First-principles data

Formula  Symmetry  System  Method  Remark  Result
rhombohedral Sc2Y2GaP5  R-3m, #166  -  LDA  doubtful: it includes the strain energy of another functional's geometry  energy of formation -1.24 eV per atom
orthorhombic La3Ga4  Immm, #71  -  r2SCAN  -  density of states within about 0.2 eV of the Fermi level 0.574 states/eV per atom
Lu6Se5  C2/m  -  r2SCAN  -  density of states within about 0.4 eV of the Fermi level 0.521 states/eV per atom; shear modulus (Hill average) 38.47 GPa; Young's modulus (Hill average) 99.49 GPa; Poisson's ratio (Hill average) 0.293; longitudinal speed of sound in a polycrystal 3.741 km/s; transverse speed of sound in a polycrystal 2.025 km/s
CaAs  P-62m  +1% uniaxial strain along [0001], other dimensions held  HSE06  -  calculated band gap 0.34 eV